{"compound": "CaPtSi", "space_group": "P213", "method": "r2SCAN+SOC", "remark": "The undoped crystal's own electrons and holes change the coefficient by 10 μV/K or more up to 10²¹ per cm³ at 300 K, up to 10²¹ at 600 K and up to 10²¹ at 900 K, and the second set's often at heavier doping and lower temperature too. Those values hang on the overlap, and on giving electrons and holes the same relaxation time. HSE06 gives these bands no gap", "Seebeck coefficient S (undoped, DOS scattering, 300 K) [μV/K]": 5, "Seebeck coefficient S (undoped, DOS scattering, 600 K) [μV/K]": 10, "Seebeck coefficient S (undoped, DOS scattering, 900 K) [μV/K]": 16}